Calculated properties

α-PbO2-type GeO2 (space group Pbcn) by PET-OMat-S (machine-learned potential) → energy relative to the P3221 phase 38.17 meV atom⁻¹
low cristobalite (O$_{2}$Si) by PBE → energy relative to the P3221 phase -6.25 meV atom⁻¹